Calculated properties

r2SCAN on r2SCAN+rVV10 geometries gives bulk non-polar orthorhombic (Pbcn) Hf0.5Zr0.5O2 (remark: not checked against measurements) an energy difference E − E_m (m: bulk monoclinic P21/c phase) of 107.5 meV per cation.
PBEsol on r2SCAN+rVV10 geometries predicts that bulk non-polar orthorhombic (Pbcn) ZrO2 (remark: not checked against measurements; the Pbcn crystal isn't quite a minimum) has an energy difference E − E_m (m: bulk monoclinic P21/c phase) of 159.5 meV per cation.